{"compound": "BaCa2ZnSe4", "space_group": "Cmcm", "method": "MACE-MPA-0 (machine-learned potential)", "isotropic shear modulus μ (Hill approximation) [GPa]": 22.63, "VRH-averaged elastic modulus E [GPa]": 57.86, "Poisson's ratio from the Hill-averaged bulk and shear moduli": 0.279}
{"compound": "ordered GaP0.4Sb0.6", "space_group": "Imm2", "method": "PET-OMAD-S (machine-learned potential)", "isotropic shear modulus μ (Hill approximation) [GPa]": 33.22, "VRH-averaged elastic modulus E [GPa]": 83.72, "Poisson's ratio from the Hill-averaged bulk and shear moduli": 0.260, "Vickers hardness (empirical model) [GPa]": 5.016, "speed of sound (longitudinal, polycrystalline) [km s⁻¹]": 4.435, "transverse sound velocity v_t of the polycrystalline aggregate [km s⁻¹]": 2.525}
{"compound": "Zn2Ag8SrBa", "space_group": "P-6m2", "method": "MACE-MPA-0 (machine-learned potential)", "isotropic shear modulus μ (Hill approximation) [GPa]": 18.97, "VRH-averaged elastic modulus E [GPa]": 50.56, "elastic stiffness c11 [GPa]": 71.02, "elastic stiffness c12 [GPa]": 34.68, "elastic stiffness c13 [GPa]": 39.61, "elastic stiffness c33 [GPa]": 87.79}
{"compound": "RhWMoTi3", "space_group": "I4/mmm", "method": "PET-OMat-S (machine-learned potential)", "isotropic shear modulus μ (Hill approximation) [GPa]": 43.95, "VRH-averaged elastic modulus E [GPa]": 121.9, "highest zone-center phonon frequency of the computed cell [cm^-1]": 283.0, "mixing energy relative to Ti3Mo2Rh and Ti3W2Rh in the P4/mmm structure [meV/atom]": 1.397, "Poisson's ratio from the Hill-averaged bulk and shear moduli": 0.386, "speed of sound (longitudinal, polycrystalline) [km s⁻¹]": 5.038}
{"compound": "AuMnLa2N", "space_group": "P4/mmm", "method": "SevenNet-0 (machine-learned potential)", "isotropic shear modulus μ (Hill approximation) [GPa]": 22.90, "VRH-averaged elastic modulus E [GPa]": 61.67, "elastic stiffness c11 [GPa]": 122.0, "elastic stiffness c12 [GPa]": 47.37, "elastic stiffness c13 [GPa]": 39.56, "elastic stiffness c33 [GPa]": 106.8}
{"compound": "HgMg3Se2Te2", "space_group": "Amm2", "method": "r2SCAN meta-GGA", "isotropic shear modulus μ (Hill approximation) [GPa]": 14.71, "VRH-averaged elastic modulus E [GPa]": 39.61, "Poisson's ratio from the Hill-averaged bulk and shear moduli": 0.347, "speed of sound (longitudinal, polycrystalline) [km s⁻¹]": 3.662, "transverse sound velocity v_t of the polycrystalline aggregate [km s⁻¹]": 1.774, "Debye temperature (elastic) [K]": 190.0}
{"compound": "Si2Se", "space_group": "P21/m", "method": "rev-vdW-DF2", "remark": "doubtful: it relaxed to a cell whose proportions differ from the given one's by over 8%", "isotropic shear modulus μ (Hill approximation) [GPa]": 26.53, "VRH-averaged elastic modulus E [GPa]": 64.96, "Poisson's ratio from the Hill-averaged bulk and shear moduli": 0.224}
{"compound": "Ti4SnC2Se", "space_group": "P-6m2", "method": "PET-OMat-S (machine-learned potential)", "isotropic shear modulus μ (Hill approximation) [GPa]": 99.45, "VRH-averaged elastic modulus E [GPa]": 242.3, "elastic stiffness c11 [GPa]": 264.8, "elastic stiffness c12 [GPa]": 81.64, "elastic stiffness c13 [GPa]": 76.90, "elastic stiffness c33 [GPa]": 289.1}
{"compound": "ZnHgMg2S4", "space_group": "P3m1", "method": "PET-MAD-S 1.6+D3(BJ) (machine-learned potential)", "isotropic shear modulus μ (Hill approximation) [GPa]": 19.73, "VRH-averaged elastic modulus E [GPa]": 53.58, "elastic stiffness c11 [GPa]": 88.57, "elastic stiffness c12 [GPa]": 50.94, "elastic stiffness c13 [GPa]": 44.55, "elastic stiffness c33 [GPa]": 107.8}
{"compound": "SnInCuTe2Se2", "space_group": "P1", "method": "PET-MAD-S 1.6+D3(BJ) (machine-learned potential)", "isotropic shear modulus μ (Hill approximation) [GPa]": 17.66, "VRH-averaged elastic modulus E [GPa]": 45.02, "highest zone-center phonon frequency of the computed cell [cm^-1]": 216.7, "mixing energy relative to CuInSnTe4 and CuInSnSe4 in the I-4 structure [meV/atom]": 6.117, "Poisson's ratio from the Hill-averaged bulk and shear moduli": 0.275, "speed of sound (longitudinal, polycrystalline) [km s⁻¹]": 3.138}
{"compound": "Pt4Rh4Ru", "space_group": "I4/mmm", "method": "PET-OMat-S (machine-learned potential)", "isotropic shear modulus μ (Hill approximation) [GPa]": 109.8, "VRH-averaged elastic modulus E [GPa]": 286.6, "elastic stiffness c11 [GPa]": 397.7, "elastic stiffness c12 [GPa]": 149.6, "elastic stiffness c13 [GPa]": 185.6, "elastic stiffness c33 [GPa]": 371.5}
{"compound": "CuPt3Sc3Ge2", "space_group": "P-62m", "method": "PET-MAD-S 1.6 (machine-learned potential)", "isotropic shear modulus μ (Hill approximation) [GPa]": 57.12, "VRH-averaged elastic modulus E [GPa]": 150.7, "elastic stiffness c11 [GPa]": 222.2, "elastic stiffness c12 [GPa]": 101.2, "elastic stiffness c13 [GPa]": 100.7, "elastic stiffness c33 [GPa]": 199.1}
{"compound": "VCoSr2O6", "space_group": "Fm-3m", "method": "SG4", "isotropic shear modulus μ (Hill approximation) [GPa]": 105.3, "VRH-averaged elastic modulus E [GPa]": 266.8, "elastic stiffness c11 [GPa]": 307.1, "elastic stiffness c12 [GPa]": 132.5, "elastic stiffness c44 [GPa]": 119.4, "Poisson's ratio from the Hill-averaged bulk and shear moduli": 0.267}
{"compound": "Zn3Cd2HgTe6", "space_group": "Cm", "method": "PET-OMat-S+D3(BJ) (machine-learned potential)", "isotropic shear modulus μ (Hill approximation) [GPa]": 16.12, "VRH-averaged elastic modulus E [GPa]": 43.00, "highest zone-center phonon frequency of the computed cell [cm^-1]": 180.6, "Poisson's ratio from the Hill-averaged bulk and shear moduli": 0.334, "speed of sound (longitudinal, polycrystalline) [km s⁻¹]": 3.252, "transverse sound velocity v_t of the polycrystalline aggregate [km s⁻¹]": 1.624}
{"compound": "RuKTeO6", "space_group": "P312", "method": "SevenNet-0 (machine-learned potential)", "remark": "not the ground state", "isotropic shear modulus μ (Hill approximation) [GPa]": 18.81, "VRH-averaged elastic modulus E [GPa]": 49.52, "elastic stiffness c11 [GPa]": 115.1, "elastic stiffness c12 [GPa]": 65.68, "elastic stiffness c13 [GPa]": 18.55, "elastic stiffness c33 [GPa]": 43.06}
{"compound": "AlCuRu", "space_group": "F-43m", "method": "DFT (PBEsol)", "isotropic shear modulus μ (Hill approximation) [GPa]": 15.32, "VRH-averaged elastic modulus E [GPa]": 44.55, "elastic stiffness c11 [GPa]": 179.2, "elastic stiffness c12 [GPa]": 151.8, "elastic stiffness c44 [GPa]": 16.52}
{"compound": "SnGeSb4Te8", "space_group": "Pm", "method": "rVV10", "isotropic shear modulus μ (Hill approximation) [GPa]": 19.84, "VRH-averaged elastic modulus E [GPa]": 49.70, "Poisson's ratio from the Hill-averaged bulk and shear moduli": 0.252}
{"compound": "ordered Hf0.5Ti0.5O2", "space_group": "I4_1md", "method": "r2SCAN meta-GGA", "isotropic shear modulus μ (Hill approximation) [GPa]": 108.9, "VRH-averaged elastic modulus E [GPa]": 281.4, "mixing energy relative to TiO2 and HfO2 in the P42/mnm structure [meV/atom]": 22.61, "Poisson's ratio from the Hill-averaged bulk and shear moduli": 0.292, "speed of sound (longitudinal, polycrystalline) [km s⁻¹]": 7.282, "transverse sound velocity v_t of the polycrystalline aggregate [km s⁻¹]": 3.944}
{"compound": "Ni7Fe2", "space_group": "P-31m", "method": "PET-OMat-S (machine-learned potential)", "isotropic shear modulus μ (Hill approximation) [GPa]": 89.92, "VRH-averaged elastic modulus E [GPa]": 198.2, "Poisson's ratio from the Hill-averaged bulk and shear moduli": 0.102, "speed of sound (longitudinal, polycrystalline) [km s⁻¹]": 4.801, "transverse sound velocity v_t of the polycrystalline aggregate [km s⁻¹]": 3.196, "Debye temperature (elastic) [K]": 468.5}
{"compound": "In4Au4Te3Se5", "space_group": "P1", "method": "MACE-MPA-0+D3(BJ) (machine-learned potential)", "isotropic shear modulus μ (Hill approximation) [GPa]": 9.98, "VRH-averaged elastic modulus E [GPa]": 26.78, "highest zone-center phonon frequency of the computed cell [cm^-1]": 223.3, "mixing energy relative to AuInTe2 and AuInSe2 in the I-42m structure [meV/atom]": -0.489, "Poisson's ratio from the Hill-averaged bulk and shear moduli": 0.341, "speed of sound (longitudinal, polycrystalline) [km s⁻¹]": 2.433}
{"compound": "NiAu6Cu5", "space_group": "Immm", "method": "PET-OMat-S (machine-learned potential)", "isotropic shear modulus μ (Hill approximation) [GPa]": 29.07, "VRH-averaged elastic modulus E [GPa]": 81.67, "Poisson's ratio from the Hill-averaged bulk and shear moduli": 0.405, "speed of sound (longitudinal, polycrystalline) [km s⁻¹]": 3.526, "transverse sound velocity v_t of the polycrystalline aggregate [km s⁻¹]": 1.411, "Debye temperature (elastic) [K]": 194.0}
{"compound": "Sn2Ge2SeTe3", "space_group": "Cm", "method": "PET-MAD-S 1.6 (machine-learned potential)", "isotropic shear modulus μ (Hill approximation) [GPa]": 16.87, "VRH-averaged elastic modulus E [GPa]": 41.53, "Poisson's ratio from the Hill-averaged bulk and shear moduli": 0.231}
{"compound": "PtY2Te", "space_group": "R3m", "method": "PET-OMAD-S (machine-learned potential)", "isotropic shear modulus μ (Hill approximation) [GPa]": 31.49, "VRH-averaged elastic modulus E [GPa]": 82.13, "elastic stiffness c11 [GPa]": 97.89, "elastic stiffness c12 [GPa]": 45.78, "elastic stiffness c13 [GPa]": 55.96, "elastic stiffness c33 [GPa]": 125.5}
{"compound": "ordered Sc2Te1.75Se1.25", "space_group": "Pm", "method": "PET-MAD-S 1.6 (machine-learned potential)", "isotropic shear modulus μ (Hill approximation) [GPa]": 25.38, "VRH-averaged elastic modulus E [GPa]": 65.06, "highest zone-center phonon frequency of the computed cell [cm^-1]": 255.1, "Poisson's ratio from the Hill-averaged bulk and shear moduli": 0.282, "speed of sound (longitudinal, polycrystalline) [km s⁻¹]": 3.885, "transverse sound velocity v_t of the polycrystalline aggregate [km s⁻¹]": 2.142}
{"compound": "Ru3Nb2Ti", "space_group": "P-3m1", "method": "PET-OMAD-S (machine-learned potential)", "isotropic shear modulus μ (Hill approximation) [GPa]": 52.98, "VRH-averaged elastic modulus E [GPa]": 147.6, "elastic stiffness c11 [GPa]": 310.8, "elastic stiffness c12 [GPa]": 194.6, "elastic stiffness c13 [GPa]": 183.5, "elastic stiffness c33 [GPa]": 324.9}
{"compound": "Nb2SrO6", "space_group": "C2/m", "method": "r2SCAN meta-GGA", "isotropic shear modulus μ (Hill approximation) [GPa]": 47.58, "VRH-averaged elastic modulus E [GPa]": 122.7, "Poisson's ratio from the Hill-averaged bulk and shear moduli": 0.289, "speed of sound (longitudinal, polycrystalline) [km s⁻¹]": 5.886, "transverse sound velocity v_t of the polycrystalline aggregate [km s⁻¹]": 3.208, "Debye temperature (elastic) [K]": 434.5}
{"compound": "ZnHgSTe", "space_group": "Cm", "method": "PET-MAD-S 1.6+D3(BJ) (machine-learned potential)", "isotropic shear modulus μ (Hill approximation) [GPa]": 17.20, "VRH-averaged elastic modulus E [GPa]": 46.58, "highest zone-center phonon frequency of the computed cell [cm^-1]": 261.3, "Poisson's ratio from the Hill-averaged bulk and shear moduli": 0.354, "speed of sound (longitudinal, polycrystalline) [km s⁻¹]": 3.379, "transverse sound velocity v_t of the polycrystalline aggregate [km s⁻¹]": 1.607}
{"compound": "ReNa2RbO4", "space_group": "I-4", "method": "MACE-MPA-0 (machine-learned potential)", "isotropic shear modulus μ (Hill approximation) [GPa]": 15.93, "VRH-averaged elastic modulus E [GPa]": 41.75, "elastic stiffness c11 [GPa]": 85.77, "elastic stiffness c12 [GPa]": 15.09, "elastic stiffness c13 [GPa]": 26.90, "elastic stiffness c33 [GPa]": 38.73}
{"compound": "SnInZr", "space_group": "Cmcm", "method": "MACE-MPA-0 (machine-learned potential)", "isotropic shear modulus μ (Hill approximation) [GPa]": 47.39, "VRH-averaged elastic modulus E [GPa]": 120.6, "Poisson's ratio from the Hill-averaged bulk and shear moduli": 0.272, "speed of sound (longitudinal, polycrystalline) [km s⁻¹]": 4.398, "transverse sound velocity v_t of the polycrystalline aggregate [km s⁻¹]": 2.459, "Debye temperature (elastic) [K]": 286.9}
{"compound": "Ta2O5", "space_group": "C2/m", "method": "MACE-MPA-0 (machine-learned potential)", "isotropic shear modulus μ (Hill approximation) [GPa]": 25.40, "VRH-averaged elastic modulus E [GPa]": 67.99, "Poisson's ratio from the Hill-averaged bulk and shear moduli": 0.339, "speed of sound (longitudinal, polycrystalline) [km s⁻¹]": 4.324, "transverse sound velocity v_t of the polycrystalline aggregate [km s⁻¹]": 2.136, "Debye temperature (elastic) [K]": 268.3, "measured": "Ta2O5 (amorphous): Young's modulus = 140 GPa (500 nm thick deposited film, nanoindentation); Ta2O5 (phase not stated): shear modulus = 58 GPa (effective C44 of textured sputtered film, surface acoustic waves), Poisson's ratio = 0.29 (film), longitudinal speed of sound = 4.8 km/s (textured sputtered film, surface acoustic waves), transverse speed of sound = 2.6 km/s (textured polycrystalline sputtered film)"}
{"compound": "Hf2MgO5", "space_group": "Cmcm", "method": "MACE-MPA-0 (machine-learned potential)", "isotropic shear modulus μ (Hill approximation) [GPa]": 63.01, "VRH-averaged elastic modulus E [GPa]": 163.3, "Poisson's ratio from the Hill-averaged bulk and shear moduli": 0.296, "speed of sound (longitudinal, polycrystalline) [km s⁻¹]": 5.549, "transverse sound velocity v_t of the polycrystalline aggregate [km s⁻¹]": 2.988, "Debye temperature (elastic) [K]": 416.4}
{"compound": "As2SO2", "space_group": "C2", "method": "rev-vdW-DF2", "isotropic shear modulus μ (Hill approximation) [GPa]": 10.78, "VRH-averaged elastic modulus E [GPa]": 27.02, "Poisson's ratio from the Hill-averaged bulk and shear moduli": 0.254}